{"formula": "RbErZnTe3", "sg": "Cmcm", "xc": "r2SCAN and r2SCAN+rVV10", "static εr": 11.7}